tetragonal VW2 (I4/mmm), (001) slab, 18.5 Å thick film; DFT-LDA; computed bandgap energy: 0.0 eV
double perovskite Ca2O6SbSc, (010) slab, 11.3 Å thick film; r2SCAN+D3(BJ)-ATM; specific surface energy: 1.7 J/m2
trigonal BaSn2Te3 (P-3m1); DFT (PBEsol); lowest zone-center optical phonon frequency (negative if imaginary): 41.42 cm-1
InAlGa3BP6 (Cm); DFT (PBEsol); volume per atom: 19 Å³/atom